Simulation summary

antipolar orthorhombic (Pbca) Hf0.5Zr0.5O2 with Al on 6.25% of the cation sites and Ta on 6.25% of the cation sites, clamped to the polar phase's (001) plane at 0% biaxial strain, in its own lowest orientation, one quasi-random Hf14Zr14Al2Ta2O64 cell / GGA-PBEsol (remark: not checked against measurements) / shortest edge of the pseudocubic cell 4.969 Å / middle edge of the pseudocubic cell 4.996 Å / longest edge of the pseudocubic cell 5.243 Å
antipolar Pbca phase of HfO₂ with Mg and W substituted on 3.12% and 3.12% of the cation sites, respectively, fully relaxed, single Hf₃₀MgWO₆₄ SQS / r2SCAN+rVV10 (remark: not checked against measurements) / shortest edge of the pseudocubic cell 4.983 Å / middle edge of the pseudocubic cell 5.042 Å / longest edge of the pseudocubic cell 5.209 Å